1. Ag substituting for Al at the Σ5 (210)[001] symmetric tilt grain boundary in L12 Al3Sc, 0.89 solute atoms per nm²: r²SCAN shortest Ag–Al interatomic distance 2.53 Å, shortest Ag–Sc interatomic distance 3.13 Å, expansion normal to the boundary relative to the clean boundary -0.02 Å